{"formula": "sodium silver sulfide (Na3AgS2)", "sg": "Ibam, orthorhombic", "case": "(001) plane strained biaxially by -0.5%", "xc": "DFT (PBEsol)", "static dielectric constant ε_0": 7.0}
{"formula": "lithium tantalum niobium oxide (Li2TaNbO6)", "sg": "Pmm2, orthorhombic", "xc": "HSE06@PBE", "calculated energy band gap [eV]": 3.85}
{"formula": "potassium magnesium chromium fluoride (K2MgCrF6)", "sg": "I4/mmm, tetragonal", "xc": "PBE0", "calculated energy band gap [eV]": 5.20}
{"formula": "scandium indium oxide (ScInO3)", "sg": "R32, rhombohedral", "case": "+3% (0001) biaxial strain, out-of-plane dimension fixed", "xc": "DFT (PBEsol)", "⟨d_NN⟩ [Å]": 2.141, "min. In–1NN distance [Å]": 2.168, "d_max from In to its first coordination shell [Å]": 2.305}
{"formula": "zinc blende HfC", "sg": "F-43m, cubic", "case": "+1.2% [111] uniaxial strain", "xc": "SevenNet-l3i5+D3(BJ) (machine-learned potential)", "volume per atom [Å³/atom]": 15.8}
{"formula": "Sn2ZrSiO6", "sg": "Amm2, orthorhombic", "xc": "DFT (PBE)", "hole eff. mass (directional harmonic avg.) [m₀]": 0.495}
{"formula": "tin titanium molybdenum telluride (SnTiMoTe6)", "sg": "Cm, monoclinic", "xc": "rev-vdW-DF2", "remark": "doubtful", "average DOS within approximately ±0.2 eV of the Fermi level [states/eV per atom]": 0.504}
{"formula": "potassium niobium oxide (KNbO3)", "sg": "Pm-3m, cubic", "case": "+2.25% (001) biaxial strain, out-of-plane dimension fixed", "xc": "PET-OMAD-S (machine-learned potential)", "lowest zone-centre optic mode frequency (negative when imaginary) [1/cm]": -280.6}